Compound  Symmetry  Functional  Remark  Alloy formation enthalpy from the C2/m parent compounds In2PSb and In2PAs [meV/atom]
In6P3SbAs2  No. 12  PET-OMat-S (machine-learned potential)  doubtful: the cell and its end members may not have kept one structure  8.510